compound & case & functional & effective coordination number of Zn & mean bond length of Zn [Å] & effective coordination number of Cd & mean bond length of Cd [Å] & effective coordination number of O & mean bond length of O [Å] \\
\hline
cadmium-doped zinc blende ZnO, 50 at.% on the cation sublattice & unstressed, disorder represented by a single Zn24Cd24O48 quasirandom cell & r²SCAN+rVV10 & 4.0 & 1.975 & 4.0 & 2.181 & 3.7 & 2.051 \\